Computed values

formula	system	functional	remark	log10 of an upper bound on the high-pressure rate constant in s⁻¹ at 200 °C	log10 of an upper bound on the high-pressure rate constant in s⁻¹ at 300 °C	log10 of an upper bound on the high-pressure rate constant in s⁻¹ at 400 °C
the gas-phase reaction SnF4(NHMe2) → SnF4 + HNMe2	-	a collision-limit estimate on CCSD(T)//PBE0-D3(BJ)	not checked against measurements	2.7	5.4	7.3
the gas-phase reaction Mg(Me-amd)2 → Mg(Me-amd) + Me-amd	Me-amd: N,N'-dimethylacetamidinato	a collision-limit estimate on CCSD(T)//PBE0-D3(BJ)	not checked against measurements; the program warned about an electronic state	-30.0	-21.2	-15.1
gas-phase reaction AgCl(thf) → AgCl + THF	thf: tetrahydrofuran	a collision-limit estimate on r²SCAN-D4//PBE0-D3(BJ)	not checked against measurements	5.9	7.9	9.3
gas-phase reaction MoO2F2 → MoO2F + F	-	a collision-limit estimate on ωB97M(2)//PBE0-D3(BJ)	not checked against measurements	-42.3	-31.8	-24.4
gas-phase reaction Cu(OiPr) → Cu + OiPr	-	a collision-limit estimate on r²SCAN-D4//PBE0-D3(BJ)	not checked against measurements	-12.2	-7.1	-3.6
the gas-phase reaction TaCl4(SMe) → TaCl4 + SMe	-	a collision-limit estimate on CCSD(T)//PBE0-D3(BJ)	not checked against measurements	-10.5	-5.4	-1.9
the gas-phase reaction AsMe2(iPr) → AsMe2 + iPr	-	a collision-limit estimate on CCSD(T)//PBE0-D3(BJ)	not checked against measurements	-8.3	-3.4	0.1
gas-phase reaction MgCl(hmds) → MgCl + hmds	hmds: bis(trimethylsilyl)amido	a collision-limit estimate on PBE0-D3(BJ)	not checked against measurements	-23.2	-15.9	-10.8
gas-phase reaction HfF2(OH)2 → HfF2(OH) + OH	-	a collision-limit estimate on r²SCAN-D4//PBE0-D3(BJ)	not checked against measurements	-41.8	-31.5	-24.3
the gas-phase reaction GaMe2(OH) → GaMe(OH) + Me	-	a collision-limit estimate on ωB97M-V//PBE0-D3(BJ)	not checked against measurements	-16.2	-10.2	-6.0
the gas-phase reaction TeH(NEt2) → TeH + NEt2	-	a collision-limit estimate on ωB97M(2)//PBE0-D3(BJ)	not checked against measurements; spin-orbit coupling is treated only roughly	-0.9	2.3	4.5
gas-phase reaction NH2I → NH2 + I	-	a collision-limit estimate on ωB97M-V//PBE0-D3(BJ)	not checked against measurements	-3.1	0.3	2.6
gas-phase reaction VCl3(OiPr) → VCl3 + OiPr	-	a collision-limit estimate on ωB97M(2)//PBE0-D3(BJ)	not checked against measurements	-20.0	-13.1	-8.3
gas-phase reaction Hf(NMe2)(OiPr)3 → Hf(OiPr)3 + NMe2	-	a collision-limit estimate on ωB97M(2)//PBE0-D3(BJ)	not checked against measurements	-21.5	-14.2	-9.0
the gas-phase reaction SiF3(Me-amd) → SiF2(Me-amd) + F	Me-amd: N,N'-dimethylacetamidinato	a collision-limit estimate on r²SCAN-D4//PBE0-D3(BJ)	not checked against measurements	-54.1	-41.5	-32.7
gas-phase reaction TaCl4(NC4H8) → TaCl4 + NC4H8	NC4H8: pyrrolidino	a collision-limit estimate on ωB97M-V//PBE0-D3(BJ)	not checked against measurements	-13.5	-7.7	-3.6
gas-phase reaction MoPhF5 → MoF5 + Ph	-	a collision-limit estimate on CCSD(T)//PBE0-D3(BJ)	not checked against measurements	3.2	6.1	8.1
gas-phase reaction SnH2(NH2Me) → SnH2 + MeNH2	-	a collision-limit estimate on r²SCAN-D4//PBE0-D3(BJ)	not checked against measurements	5.6	7.5	8.9
gas-phase reaction BH → B + H	-	a collision-limit estimate on ωB97M(2)//PBE0-D3(BJ)	not checked against measurements	-22.2	-15.6	-10.9
gas-phase reaction Si(tBu)(NMe2)3 → Si(NMe2)3 + tBu	-	a collision-limit estimate on PBE0-D3(BJ)	not checked against measurements	-12.2	-6.4	-2.3
the gas-phase reaction FeCpH(CO)2 → FeH(CO)2 + Cp	-	a collision-limit estimate on ωB97M(2)//PBE0-D3(BJ)	not checked against measurements; far from the other functionals; a ground state's spin is unsure	-47.5	-35.2	-26.5
gas-phase reaction Cr(PF3)5 → Cr(PF3)4 + PF3	-	a collision-limit estimate on ωB97M-V//PBE0-D3(BJ)	not checked against measurements	1.0	4.0	6.1
the gas-phase reaction RuCpMe(CO)2 → RuMe(CO)2 + Cp	-	a collision-limit estimate on r²SCAN-D4//PBE0-D3(BJ)	not checked against measurements	-22.6	-15.0	-9.6
gas-phase reaction Si(NMe2)(OH)3 → Si(OH)3 + NMe2	-	a collision-limit estimate on CCSD(T)//PBE0-D3(BJ)	not checked against measurements	-27.8	-19.5	-13.7